Simulation summary

When monoclinic Ge2SiN4 [P21/m, No. 11] (under biaxial strain of +1.6% in the (001) plane) is calculated with LDA, the directional harmonic mean hole mass ⟨1/mh*⟩⁻¹ is 1.245 m₀ and the average in-plane stress (tensile positive) is 6.110 GPa.
We ran PBEsol on monoclinic Ni2Co2Zr3Sr3 [Cm, No. 8] (under biaxial strain of +0.5% in the (100) plane) and found that its unit-cell edge length a is 14.26 Å, its unit cell dimension b is 3.620 Å, its length of lattice vector c is 9.974 Å, its crystallographic density Dx is 5.575 g/cm^3, its average nearest-neighbor distance is 2.578 Å and its d_min(Sr–first shell) is 2.922 Å.
We ran PET-MAD-S 1.6+D3(BJ) (machine-learned potential) on tetragonal GaScN2 [P4/mmm, No. 123] ([110] axis strained uniaxially by +0.8%) and found that its E_strain is 0.680 meV per atom and its uniaxial tensile stress (negative in compression) is 2.560 GPa.
When monoclinic Sn2Cu2AuAg3 [Pm, No. 6] (under biaxial strain of +3% in the (010) plane) is calculated with PET-MAD-S 1.6 (machine-learned potential), the E_strain is 5.618 meV per atom and the average in-plane stress (tensile positive) is 1.416 GPa.
We ran r²SCAN on Sr2ScNbO6 [P4/mmm] and found that its unit-cell edge length a is 4.045 Å, its length of lattice vector c is 8.135 Å, its crystallographic density Dx is 5.104 g/cm^3 and its average nearest-neighbor distance is 2.133 Å.
When Zn4S3Se [P3m1] is calculated with PBE, the directional harmonic mean hole mass ⟨1/mh*⟩⁻¹ is 0.385 m₀.
When LuScTa2O8 [P2] is calculated with MACE-MPA-0+D3(BJ) (machine-learned potential) (remark: without LO-TO splitting), the ω_max(Γ) is 810 cm-1.
When trigonal WNbS3Se [P3m1, No. 156] ([11-20] axis strained uniaxially by +1%) is calculated with PBE+D3(BJ), the volume per atom is 18.7 Å³ per atom.
We ran PBEsol on orthorhombic GeSi7 [Amm2, No. 38] (under biaxial strain of +1% in the (100) plane, other dimensions fixed) and found that its directional harmonic mean hole mass ⟨1/mh*⟩⁻¹ is 0.191 m₀.
When rhombohedral calcium cyanamide [R-3m, No. 166] is calculated with PBEsol, the directional harmonic mean hole mass ⟨1/mh*⟩⁻¹ is 0.821 m₀.
We ran r²SCAN on trigonal ZnHgCd2S4 [P3m1, No. 156] (under biaxial strain of -0.8% in the (0001) plane) and found that its electron effective mass m* is 0.13 m₀.
When hexagonal Ba3SSe2 [P-6m2, No. 187] is calculated with PBEsol, the theoretical band-gap energy is 2.04 eV.
We ran PBEsol on rhombohedral LuRbAsI [R3m, No. 160] (pressure: 2 GPa) (remark: without LO-TO splitting) and found that its ω_max(Γ) is 179 cm-1.
We ran PBEsol on GeSi13 [R3] and found that its compression modulus is 92 GPa.
We ran PBEsol on orthorhombic VYB4 [Pmmm, No. 47] and found that its enthalpy of formation is -0.62 eV per atom.
When hexagonal Mn2SSe [P-6m2, No. 187] ([1-100] axis strained uniaxially by +2%) is calculated with PBE, the net magnetization is 0.00 μ_B/atom.
We ran PBEsol on rhombohedral TiMg2GeO6 [R3, No. 146] (under biaxial strain of +2.4% in the (0001) plane) and found that its perpendicular strain ε⊥ along the (0001) normal is -1.531 %.
We ran PBE on monoclinic niobium dioxide [C2/m, No. 12] ([001] axis strained uniaxially by -1.5%) and found that its unit-cell edge length a is 13.28 Å, its unit cell dimension b is 3.900 Å, its length of lattice vector c is 6.767 Å, its crystallographic density Dx is 5.058 g/cm^3, its average nearest-neighbor distance is 1.939 Å and its d_min(O–first shell) is 1.785 Å. Experimentally, unstrained NbO2 (tetragonal, I41/a) has a density of 5.9 g/cm³ (theoretical density).
We ran PBEsol+SOC on NaCl-type hafnium monocarbide (remark: doubtful: it includes the strain energy of another functional's geometry) and found that its enthalpy of formation is -1.02 eV per atom. In the lab, it shows a formation enthalpy of -225.9 kJ/mol, or -1.171 eV/atom (cubic, 298 K).
When a 2D sheet of indium(III) iodide is calculated with PBEsol, the CBM depth below vacuum is 4.48 eV.
We ran RPBE on tetragonal Al3Ag2Ni [P4/mmm, No. 123] (under biaxial strain of +0.75% in the (001) plane) and found that its theoretical band-gap energy is 0.00 eV.
We ran PBEsol on CaAl2SnO6 [R32] and found that its electron effective mass m* is 0.29 m₀.
We ran PBEsol on tausonite (STO) and found that its crystallographic density Dx is 5.182 g/cm^3, its average nearest-neighbor distance is 2.105 Å, its unit-cell edge length a is 3.888 Å and its mean Sr-site bond distance (CN = 12) is 2.750 Å. Experiment gives it a density of 5.13 g/cm³ (specific gravity) and a = 3.9 Å (cubic perovskite, ceramic, 298 K, powder XRD).
We ran r²SCAN on rhombohedral Li2Na2OSe [R3m, No. 160] and found that its electron effective mass m* is 0.36 m₀.